Simulation summary

compound, space group, functional, "near-Fermi-level density of states (DOS, window half-width ≈ 0.2 eV) [states/eV per atom]", Fermi-surface average of vF [10⁵ m/s]
BaAgN2, #123, DFT-LDA, 1.113, 2.912